SCAN gives a substitutional Pb impurity at the Sn site in SnVO2 (space group R-3m) (with 25% lead) a DOS within ~0.4 eV of EF of 0.389 states/eV per atom, a spin polarization P close to the Fermi level of 72.49 %, a net spin magnetic moment per cell of 7.803 μB and a highest spin moment of any atom of 1.825 μB.